DFT results

We ran r2SCAN meta-GGA on an O atom (bonded to 1 Ga and 3 Zn; to 1 Ga and 2 Zn without the defect; 3.02 Å from the defect) at interstitial H (charge -1; as a hydroxyl; nearest metals Zn at 2.3 Å, Zn at 2.4 Å, Zn at 2.6 Å, Ga at 2.8 Å and Ga at 3.5 Å) in amorphous oxide with a metal composition of In:Ga:Zn = 1:2:1 (remark: such values missed their lab check; a learned potential made the glass; metals trap two of the electrons, and in HSE06 such forms are almost never as stable as charge +1; includes a lasting rearrangement of the glass) and found that its C_Q(¹⁷O) is 2.82 MHz and its asymmetry η_Q of the quadrupole coupling tensor is 0.36. When an O atom (bonded to 1 In, 1 Ga and 1 Zn; to 1 In, 1 Ga and 2 Zn without the defect; 1.49 Å from the defect) at an O vacancy with one H 4.3 Å away (charge +1; as H on metal; the missing O was bonded to 2 In and 1 Ga; the metals nearest to the vacant site are Ga at 1.9 Å, In at 2.4 Å, In at 2.9 Å, Zn at 3.3 Å and Zn at 4.0 Å) in low-density amorphous InGaZnO₄ (4.75 g/cm³) is calculated with LAK on r2SCAN geometries (remark: such values missed their lab check; a learned potential made the glass), the C_Q(¹⁷O) is 4.29 MHz. We ran HSE06 on r2SCAN geometries on an O atom (bonded to 3 Ga; 2.85 Å from the defect) at an O vacancy holding one H (charge -1; as H on metal; the missing O was bonded to 2 In and 1 Ga; nearest metals In at 1.9 Å, In at 1.9 Å, Ga at 1.9 Å, In at 3.3 Å and Ga at 3.5 Å) in amorphous indium gallium oxide with an atomic In:Ga ratio of 1:2 (remark: such values missed their lab check; a learned potential made the glass; metals trap two of the electrons, and in HSE06 such forms are almost never as stable as charge +1) and found that its C_Q(¹⁷O) is 4.86 MHz. When an O atom (bonded to 2 Ga; to 2 In and 1 Ga without the defect; 3.73 Å from the defect) at interstitial H (charge -1; as a hydroxyl; nearest metals Zn at 2.4 Å, Zn at 2.7 Å, In at 2.7 Å, In at 2.9 Å and In at 2.9 Å) in amorphous oxide with a metal composition of In:Ga:Zn = 3:1:1 is calculated with LAK on r2SCAN geometries (remark: such values missed their lab check; a learned potential made the glass; metals trap two of the electrons, and in HSE06 such forms are almost never as stable as charge +1; includes a lasting rearrangement of the glass), the C_Q(¹⁷O) is -4.26 MHz. When an O atom (bonded to 2 Ga and 1 Zn; 3.78 Å from the defect) at an O vacancy with one H 2.6 Å away (charge -1; as H on metal; the missing O was bonded to 3 In; the metals nearest to the vacant site are In at 1.5 Å, In at 2.0 Å, In at 2.3 Å, Ga at 3.1 Å and Zn at 3.2 Å) in amorphous In-Ga-Zn oxide (In:Ga:Zn = 2:3:1) is calculated with HSE06 on r2SCAN geometries (remark: such values missed their lab check; a learned potential made the glass; metals trap two of the electrons, and in HSE06 such forms are almost never as stable as charge +1), the C_Q(¹⁷O) is 4.64 MHz. We ran HSE06 on r2SCAN geometries on an O atom (bonded to 2 In and 2 Zn; 2.73 Å from the defect) at an O vacancy with one H 3.7 Å away (charge -1; as H on metal; the missing O was bonded to 2 In and 2 Zn; the metals nearest to the vacant site are Zn at 1.8 Å, In at 2.0 Å, Zn at 2.3 Å, In at 2.7 Å and In at 3.4 Å) in amorphous oxide with a metal composition of In:Ga:Zn = 5:1:6 (remark: such values missed their lab check; a learned potential made the glass; it may ionize in a larger cell; metals trap two of the electrons, and in HSE06 such forms are almost never as stable as charge +1) and found that its C_Q(¹⁷O) is -1.96 MHz. We ran r2SCAN meta-GGA on an O atom (bonded to 3 Ga at 1.83 to 1.94 Å) in amorphous indium gallium oxide with an atomic In:Ga ratio of 1:5 (sample 8, generated by quenching, no defect introduced) (remark: such values missed their lab check; a learned potential made the glass) and found that its C_Q(¹⁷O) is 4.40 MHz and its asymmetry η_Q of the quadrupole coupling tensor is 0.57. When an O atom (bonded to 3 Ga at 1.87 to 1.95 Å) in amorphous gallium zinc oxide with an atomic Ga:Zn ratio of 5:1 (sample 5, generated by quenching, no defect introduced) is calculated with r2SCAN meta-GGA (remark: such values missed their lab check; a learned potential made the glass), the C_Q(¹⁷O) is 5.70 MHz and the asymmetry η_Q of the quadrupole coupling tensor is 0.11.